{"compound": "copper molybdate-III", "method": "r²SCAN+U", "density [g/cm^3]": 5.54, "ΔE vs. competing phases [meV atom⁻¹]": -12}
{"compound": "MoTi4C4N", "space_group": "R-3m", "method": "r²SCAN", "density [g/cm^3]": 5.79, "ΔE vs. competing phases [meV atom⁻¹]": 57, "cohesive energy (E_coh) [eV per atom]": 6.96, "N(E_F) [per eV per atom]": 0.34}
{"compound": "V3O5 (trivanadium pentoxide)", "space_group": "P2/c", "method": "r²SCAN+U", "density [g/cm^3]": 4.69, "ΔE vs. competing phases [meV atom⁻¹]": -10, "lab value": "density 4.73 g/cm³"}
{"compound": "SnSb4Te", "space_group": "P2/m", "method": "r²SCAN+rVV10", "density [g/cm^3]": 6.90, "cohesive energy (E_coh) [eV per atom]": 2.84, "N(E_F) [per eV per atom]": 0.458}